First-principles data

| Crystal | Space group | Case | Theory | Theoretical band gap [eV] |
|---|---|---|---|---|
| ordered Rb2Zn0.5Cd0.5Ge0.5Sn0.5 | #8 | on the lattice of Rb4ZnCdPbSn | r²SCANh | 0.76 |
| C52H32N6 | #2 | - | DFT (LDA) | 1.37 |
| Ag2O3 | #43 | - | WC | 0.42 |
| TiSe5 | #63 | +1.2% biaxial strain in the (010) plane | DFT (LDA) | 0.00 |